| compound | space group | system | theory | remark | result | measured |
|---|---|---|---|---|---|---|
| InLiO | #123 | - | DFT (PBE) | - | electronic DOS in a window of about ±0.2 eV centered on the Fermi energy 0.140 states/eV per atom | - |
| Hf2TiNiSi4 | #6 | +3.6% shear deformation between [100] and [010] | r2SCAN meta-GGA | - | electronic DOS in a window of about ±0.2 eV centered on the Fermi energy 0.518 states/eV per atom; elastic strain energy 5.560 meV/atom; shear stress component 3.149 GPa | - |
| TaWS4 | - | 2D slab | DFT-LDA | - | electronic DOS in a window of about ±0.2 eV centered on the Fermi energy 0.419 states/eV per atom | - |
| SbGaSeTe2 | #160 | - | DFT-LDA | - | electronic DOS in a window of about ±0.2 eV centered on the Fermi energy 0.196 states/eV per atom; elastic stiffness constant C11 58.61 GPa; elastic stiffness constant C12 52.57 GPa; elastic stiffness constant C13 23.75 GPa; elastic stiffness constant C33 42.88 GPa; elastic stiffness constant C44 -3.92 GPa | - |
| HfPtSe3Te | P3m1 | - | DFT-LDA | - | electronic DOS in a window of about ±0.2 eV centered on the Fermi energy 0.210 states/eV per atom | - |
| L12 FePd3 | #221 | - | DFT (PBE) | - | electronic DOS in a window of about ±0.2 eV centered on the Fermi energy 0.915 states/eV per atom; ⟨v_F⟩ 2.941 10⁵ m/s; spin polarisation of the electronic states near the Fermi level -50.33 %; largest atomic spin magnetic moment 3.292 μB | ordered moment 2.86 μB (for Fe, ordered alloy, neutron diffraction) |
| ZnGeAs2 | #160 | +1.8% shear deformation between [1-100] and [0001] | DFT (PBE) | doubtful: the k-mesh, or the interpolation on it, may be too coarse | electronic DOS in a window of about ±0.2 eV centered on the Fermi energy 0.157 states/eV per atom; ⟨v_F⟩ 4.632 10⁵ m/s | - |
| Fe4PtNi2 | R-3m | - | WC | - | electronic DOS in a window of about ±0.2 eV centered on the Fermi energy 1.102 states/eV per atom; spin polarisation of the electronic states near the Fermi level -71.46 %; largest atomic spin magnetic moment 2.795 μB | - |